r²SCAN predicts that HfPS (Immm, orthorhombic) has an enthalpy of formation of -1.43 eV atom⁻¹.

r²SCAN predicts that HfTi4In5 (P4/mmm, tetragonal) has an enthalpy of formation of -0.26 eV atom⁻¹.

r²SCAN gives antiperovskite Ce3AlN (Pm-3m, cubic) an enthalpy of formation of -0.88 eV atom⁻¹.

r²SCAN gives Mn4InAlC2 (P-6m2, hexagonal) an enthalpy of formation of -0.11 eV atom⁻¹.